Computed values

Q: What does GGA-PBEsol give for rhombohedral LaAlO3 (space group R-3c) (at 8 GPa)?
A: The volume change is -3.699 %.

Task: estimate the GGA-PBEsol result for hcp Zn (space group P63/mmc, #194) (at 15 GPa).
Answer: volume change -11.72 %

Task: estimate the GGA-PBEsol result for trigonal MgBe2N2 (magnesium beryllium nitride) (space group P-3m1, #164) (at 3 GPa).
Answer: volume change -1.506 %

Task: estimate the GGA-PBEsol result for O3-NaScO2 (at 2 GPa).
Answer: volume change -1.760 %

Q: What does GGA-PBEsol give for Pt2Si (space group I4/mmm) (at 6 GPa)?
A: The volume change is -2.450 %.

Q: What does GGA-PBEsol give for tetragonal ZnF2 (at 9 GPa)?
A: The volume change is -6.615 %.

Q: What does r²SCAN give for rhombohedral ZrSiC2 (space group R3m, #160) (at 5 GPa)?
A: The volume change is -2.841 %.

Q: What does GGA-PBEsol give for tetragonal LiBGeO4 (space group I-4, #82) (at 6 GPa)?
A: The volume change is -5.545 %.